DFT results

KAu3S2 (P63mc); HSEsol; net spin moment: 0.00 μB/atom
(BrCl)(ICl) (Aem2, no. 39); r²SCAN+D4; net spin moment: 0.00 μB/atom
Bi<sub>2</sub>InGaO<sub>6</sub> (Cm, no. 8); vdW-DF3-opt2; net spin moment: 0.00 μB/atom
K<sub>2</sub>Y<sub>2</sub>FeO<sub>5</sub> (P1, no. 1); r²SCAN+U; net spin moment: 0.00 μB/atom
CrTiO<sub>3</sub> (Cc, no. 9); r²SCAN+U (remark: the magnetic order is undecided); net spin moment: 0.40 μB/atom
Cu2B2S3 (P31m); DFT-PBE; net spin moment: 0.00 μB/atom
tetragonal Mo<sub>5</sub>Si<sub>3</sub> (I4/mcm, no. 140); DFT-r2SCAN; net spin moment: 0.00 μB/atom
As<sub>3</sub>S<sub>6</sub>I (P1, no. 1); r²SCAN+D4; net spin moment: 0.00 μB/atom
Ra<sub>2</sub>MgReO<sub>6</sub> (Fm-3m, no. 225); DFT-r2SCAN; net spin moment: 0.10 μB/atom
ScHfCuZn (P4/nmm, no. 129); DFT-r2SCAN; net spin moment: 0.23 μB/atom
PdTcF6 (P42nm); DFT-HSE06; net spin moment: 0.12 μB/atom
K<sub>2</sub>Cu<sub>3</sub>CoO<sub>6</sub> (R-3m, no. 166); DFT-r2SCAN (remark: the magnetic order is undecided); net spin moment: 0.17 μB/atom